Calculations on hexagonal Mo3 Rb1 Se3 [#176] with DFT (r2SCAN) yield a magnetic moment of 0.00 μB per atom.

Calculations on trigonal Bi1 Ge1 Te3 [#162] with optB86b-vdW yield a magnetic moment of 0.00 μB per atom.

Calculations on triclinic K1 O9 P3 Sr1 [#2] with r²SCAN+rVV10 yield a magnetic moment of 0.00 μB per atom.

With r²SCAN+rVV10, we obtain for rhombohedral Bi1 Sb1 Se2 Te1 [#160] a magnetic moment of 0.00 μB per atom.

Calculations on orthorhombic C2 Ti1 V2 [#71] with DFT (r2SCAN) yield a magnetic moment of 0.00 μB per atom.

With r²SCAN+rVV10, we obtain for cubic K2TeCl6 a magnetic moment of 0.00 μB per atom.

Calculations on monoclinic Cu2 Mg1 S3 Se1 Si1 [#8] with HSEsol yield a magnetic moment of 0.00 μB per atom.

With DFT (r2SCAN), we obtain for SrB2C2 [I4/mcm] a magnetic moment of 0.00 μB per atom.